First-principles data

With DFT (r2SCAN), we obtain for the bound H–vacancy pair, with the vacancy on the N site, in tetragonal N3Ta4 (space group I4/mmm, No. 139) (the lowest of the inequivalent N sites, H next to 6 Ta) a H vibrational energy ħω (lowest of three modes, frozen host lattice) of 96 meV, a ħω_2 of H in the frozen host (ω1 ≤ ω2 ≤ ω3) of 96 meV and a vibrational quantum hν of H in a rigid host (stiffest of three modes) of 154 meV.

Calculations on interstitial H diffusion in tetragonal tantalum metal (space group P42/mnm, No. 136) (at the highest saddle for diffusion along [001], H next to 3 Ta) with DFT (r2SCAN) yield a ħω of H (softer of two modes perpendicular to the path, fixed host) of 195 meV and a vibrational quantum of H for the higher of two modes orthogonal to the reaction coordinate (rigid host) of 228 meV.

With DFT (r2SCAN), we obtain for the H interstitial in hexagonal tantalum disilicide (space group P6222, No. 180) (most stable site, H next to 2 Si and 2 Ta) a H vibrational energy ħω (lowest of three modes, frozen host lattice) of 88 meV, a ħω_2 of H in the frozen host (ω1 ≤ ω2 ≤ ω3) of 137 meV and a vibrational quantum hν of H in a rigid host (stiffest of three modes) of 179 meV.